DFT results

Compound  System  Functional  Remark  Adsorbate binding energy Eb (more negative = stronger binding) [eV]
GeH4 adsorbed on hydroxylated α-Al2O3(0001), with 15.3 bridging OH per nm²  coverage 0.73 per nm², intact  ωB97M-V//r2SCAN+rVV10  not checked against measurements  -0.32